Ca4Ag2ZnIn (R-3m) by r2SCAN -> hyperbolic spectral bandwidth Δ(ħω) 0.00 eV, average interband ε₂ between 800 and 2500 nm 20
SrPd4SnAs2 (P4/mmm) by r2SCAN -> hyperbolic spectral bandwidth Δ(ħω) 0.00 eV, average interband ε₂ between 800 and 2500 nm 28
Mg2In2Ga15 (R-3m) by r2SCAN -> hyperbolic spectral bandwidth Δ(ħω) 0.00 eV, average interband ε₂ between 800 and 2500 nm 102
ScHfIrGa (P4mm) by r2SCAN -> hyperbolic spectral bandwidth Δ(ħω) 0.00 eV, average interband ε₂ between 800 and 2500 nm 30
Ca3AgGa2 (Cmmm) by r2SCAN -> hyperbolic spectral bandwidth Δ(ħω) 0.00 eV, average interband ε₂ between 800 and 2500 nm 20
Sc2Pt2InAl3 (Cm) by r2SCAN -> hyperbolic spectral bandwidth Δ(ħω) 0.00 eV, average interband ε₂ between 800 and 2500 nm 30
Ni3RuGa4 (P4/mmm) by r2SCAN -> hyperbolic spectral bandwidth Δ(ħω) 0.00 eV, average interband ε₂ between 800 and 2500 nm 26
Zr2Pt2Zn3 (C2/m) by r2SCAN -> hyperbolic spectral bandwidth Δ(ħω) 0.00 eV, average interband ε₂ between 800 and 2500 nm 29
MgAg5In2 (I4/mmm) by r2SCAN -> hyperbolic spectral bandwidth Δ(ħω) 0.00 eV, average interband ε₂ between 800 and 2500 nm 28
SrMgAgAl2 (Imm2) by r2SCAN -> hyperbolic spectral bandwidth Δ(ħω) 0.00 eV, average interband ε₂ between 800 and 2500 nm 23
La2Zn3Sn3 (Pmmm) by r2SCAN -> hyperbolic spectral bandwidth Δ(ħω) 0.00 eV, average interband ε₂ between 800 and 2500 nm 43
CuAgZn4 (P4/mmm) by r2SCAN -> hyperbolic spectral bandwidth Δ(ħω) 0.00 eV, average interband ε₂ between 800 and 2500 nm 15
LaHfZrIr2 (I-4m2) by r2SCAN -> hyperbolic spectral bandwidth Δ(ħω) 0.00 eV, average interband ε₂ between 800 and 2500 nm 26
La5RuPt2 (C2/m) by r2SCAN -> hyperbolic spectral bandwidth Δ(ħω) 0.00 eV, average interband ε₂ between 800 and 2500 nm 37
SrNiP2 (Cmcm) by r2SCAN -> hyperbolic spectral bandwidth Δ(ħω) 0.00 eV, average interband ε₂ between 800 and 2500 nm 28
Ni3Ir2B2 (C2/m) by r2SCAN -> hyperbolic spectral bandwidth Δ(ħω) 0.00 eV, average interband ε₂ between 800 and 2500 nm 53
ZnGa8 (I4/mmm) by r2SCAN -> hyperbolic spectral bandwidth Δ(ħω) 0.00 eV, average interband ε₂ between 800 and 2500 nm 86
Fe2Co (Cmmm) by r2SCAN -> hyperbolic spectral bandwidth Δ(ħω) 0.00 eV, average interband ε₂ between 800 and 2500 nm 25
Y6AsP3S2 (C2/m) by r2SCAN -> hyperbolic spectral bandwidth Δ(ħω) 0.00 eV, average interband ε₂ between 800 and 2500 nm 0.91
ordered PtIn0.5Ga1.5 (Pmc21) by r2SCAN -> hyperbolic spectral bandwidth Δ(ħω) 0.00 eV, average interband ε₂ between 800 and 2500 nm 44
ordered Mg0.25Zn0.75 (P63/mmc) by r2SCAN -> hyperbolic spectral bandwidth Δ(ħω) 0.00 eV, average interband ε₂ between 800 and 2500 nm 78
BaMgIn6 (P4/mmm) by r2SCAN -> hyperbolic spectral bandwidth Δ(ħω) 0.00 eV, average interband ε₂ between 800 and 2500 nm 39
In2Al (C2/c) by r2SCAN -> hyperbolic spectral bandwidth Δ(ħω) 0.00 eV, average interband ε₂ between 800 and 2500 nm 87
Ni5RuZn6 (Cmmm) by r2SCAN -> hyperbolic spectral bandwidth Δ(ħω) 0.00 eV, average interband ε₂ between 800 and 2500 nm 37